First-principles data

crystal	symmetry	method	result
AsAuCO	P21/m	r2SCAN+D3(BJ)	volume 21.0 Å³/atom
IrKTe2	P-3m1	PBEsol0	elastic constant C33 66.20 GPa; elastic constant C44 25.58 GPa; Poisson's ratio (Hill average) 0.254; longitudinal speed of sound in a polycrystal 3.629 km/s; transverse speed of sound in a polycrystal 2.084 km/s; elastic Debye temperature 229.0 K
Ir3Ru3V2	P-6m2	HSE12s	calculated band gap 0.00 eV
GaIn2P2Sb	Cm	PBEsol	lowest optical phonon at the zone centre (negative if imaginary) 45.97 cm⁻¹; mean lattice thermal conductivity at 300 K 13.13 W/(m K); mean lattice thermal conductivity at 300 K with a single isotope of each element 13.26 W/(m K)